| Crystal | Space group | System | Theory | Remark | Density of electronic states g(E) within roughly 0.2 eV on either side of the Fermi level [states/eV per atom] |
|---|---|---|---|---|---|
| orthorhombic ScHf3Pt2(110) | #26 | film 7.9 angstroms in thickness | r²SCAN+SOC | - | 0.797 |
| V7Co | I4/mmm | (100) surface, 4.1 Å film | HSE | - | 1.028 |
| rhombohedral BaCu2Al(11-20) | #166 | film 12.8 angstroms in thickness | GGA-PBEsol | doubtful | 0.765 |
| hexagonal ordered ScTe0.5Se0.5(11-20) | #187 | film 3.9 angstroms in thickness | r²SCAN | - | 0.808 |